Simulation summary

Calculations on copper gallium chloride (CuGaCl4) (No. 82) with DFT (PBE) yield a net magnetization of 0.00 μB/atom.
With HSE06 hybrid DFT, we obtain for thallium gold selenide (TlAu3Se2) (No. 164) a calculated smallest direct band-gap energy E_g,dir of 1.51 eV.
With r2SCAN meta-GGA, we obtain for NiMnS2 (Pnnm) a largest atomic magnetic moment of 4.09 μB, a spontaneous magnetization of 0.00 T and an energy by which FM order is favored over the best competing order of -89.7 meV per magnetic atom.
With r2SCAN meta-GGA, we obtain for AgRhTiS4 (Imma) a ΔE_f of -0.89 eV/atom.
Calculations on intermetallic Li2HgSn (No. 129) with r2SCAN meta-GGA yield a net magnetization of 0.00 μB/atom.
Calculations on double perovskite FeIrO6Sr2 (No. 12) with HSE06 hybrid DFT yield a largest atomic magnetic moment of 3.97 μB and a spontaneous magnetization of 0.00 T.
Calculations on potassium gold sulfide (KAu3S2) (No. 198) with HSEsol yield an average volume per atom of 32.0 Å³/atom.
With r²SCAN+rVV10, we obtain for Cu2MgO4 (C2/m) a largest atomic magnetic moment of 1.00 μB, a spontaneous magnetization of 0.00 T and an energy by which FM order is favored over the best competing order of -10.4 meV per magnetic atom.
Calculations on magnesium gold antimonide (MgAu6Sb) (No. 123) with r2SCAN meta-GGA (remark: metallic, and in good metals electrons carry most of the heat) yield a Debye sound velocity of 0.88 km/s, a longitudinal sound velocity along the fastest direction of 3.26 km/s, a min. single-crystal sound speed (all directions) of 0.44 km/s, a polycrystalline acoustic impedance of 44.8 MRayl and an amorphous limit of the lattice thermal conductivity at 300 K from the Cahill model of 0.36 W/m-K.
With HSE06 hybrid DFT, we obtain for magnesium vanadium molybdenum oxide (Mg2VMoO6) (No. 146) an electronic band gap at the HSE06 level of 1.22 eV.
Calculations on ordered ThSe0.5S1.5 (No. 11) with rev-vdW-DF2 yield a mass density of 7.73 g/cm^3 and a formation energy ΔE_cp relative to the most competing phases of 2 meV per atom.
Calculations on lithium gold sulfide (LiAuS2) (No. 12) with r2SCAN meta-GGA yield a net magnetization of 0.00 μB/atom.